Calculated properties

PBEsol on HSE06 geometries run on monoclinic hafnium(IV) oxide (P21/c), indium-lutetium pair (In_Hf–Lu_Hf), charge -1, spin 1/2, about C1 symmetry, nucleus: O with 2 Hf at 2.01 to 2.03 Å and 1 Lu at 2.25 Å, 2.79 Å from the atom with the most spin (remark: this charge is never the stable one) finished: ¹⁷O Fermi contact term = -2.75 MHz, ¹⁷O dipolar hyperfine coupling T (A∥ = a_iso + 2T) = -9.01 MHz, ¹⁷O quadrupole coupling constant = 1.18 MHz, site spin magnetisation (Voronoi-cell integration) = 0.057 electrons
PBEsol on HSE06 geometries run on ordered Hf0.5Zr0.5O2 (Pc), cobalt replacing hafnium (Co_Hf), polar orthorhombic phase, Hf and Zr in alternate (001) planes, charge -3, spin 1, about C1 symmetry, nucleus: O with 2 Zr at 2.09 to 2.14 Å and 1 Hf at 2.16 Å, 2.42 Å from the atom with the most spin finished: ¹⁷O Fermi contact term = -9.96 MHz, ¹⁷O dipolar hyperfine coupling T (A∥ = a_iso + 2T) = -1.71 MHz, ¹⁷O quadrupole coupling constant = -0.83 MHz, site spin magnetisation (Voronoi-cell integration) = 0.018 electrons
DD-PBE0 on HSE06 geometries run on monoclinic zirconium(IV) oxide (P21/c), calcium-hydrogen pair (Ca_Zr–H_i), charge 0, spin 1/2, about C1 symmetry, nucleus: O with 2 Zr at 2.09 to 2.14 Å, 1 O at 2.30 Å and 1 Ca at 2.50 Å, with the most spin (remark: this charge is never the stable one) finished: ¹⁷O Fermi contact term = -49.0 MHz, ¹⁷O dipolar hyperfine coupling T (A∥ = a_iso + 2T) = -97.4 MHz, ¹⁷O quadrupole coupling constant = -11.0 MHz, site spin magnetisation (Voronoi-cell integration) = 0.634 electrons
PBEsol on HSE06 geometries run on alpha-aluminum(III) oxide, zirconium-hydrogen pair (Zr_Al–H_i), charge +1, spin 1/2, about C1 symmetry, nucleus: O with 4 Al at 1.88 to 1.99 Å and 1 H at 2.15 Å, 2.15 Å from the atom with the most spin (remark: this charge is never the stable one) finished: ¹⁷O Fermi contact term = -14.5 MHz, ¹⁷O dipolar hyperfine coupling T (A∥ = a_iso + 2T) = -6.15 MHz, ¹⁷O quadrupole coupling constant = 1.90 MHz, site spin magnetisation (Voronoi-cell integration) = 0.035 electrons